Simulation summary

Crystal	Symmetry	Method	Bulk modulus [GPa]
ordered Sn₀.₅Si₀.₅C	P3m1, no. 156	SevenNet-l3i5 (machine-learned potential)	179